optB88-vdW gives trigonal RhCuAl₂ (No. 156) (at the lattice parameters of AgCuAl₂) (remark: doubtful) a near-Fermi-level density of states (DOS, window half-width ≈ 0.2 eV) of 0.545 states/eV per atom.
DFT (LDA) predicts that Rb3VO8 (I-42m) has a cell volume per atom of 15 Å^3/atom.